DFT results

When Rh2Cd5 intermetallic in No. 55 is calculated with r2SCAN, the interband ε2 at 3 eV is 12 and the interband ε2 at 5 eV is 6.2.
We ran r²SCAN+rVV10 on strontium tin selenide (SrSn4Se6) in No. 1 and found that its electron effective mass for density of states calculations is 0.57 m₀, its effective density of states in the conduction band at 300 K is 1.1e+19 cm⁻³, its energy offset of the second conduction band from the first is 0.72 eV, its hole eff. mass is 0.48 m₀, its effective hole mass for density of states calculations is 0.55 m₀ and its Nv at 300 K is 1e+19 cm⁻³.